First-principles data

Q: What does r2SCAN give for the helium interstitial (He(i)) in cubic aluminum (Al) [Fm-3m, No. 225] (alternative low-energy site, He coordinated by 4 Al, 1.72 Å from the nearest ideal Al position)?
A: The shortest He-Al interatomic distance is 2.13 Å.